Crystal & Symmetry & Theory & E_form [eV atom⁻¹] & experimental value \\
\hline
CaCl2 (calcium dichloride) & R-3m, rhombohedral & rev-vdW-DF2 & -2.61 & CaCl2 (Pnnm): formation enthalpy = -795.4 kJ/mol (298 K) \\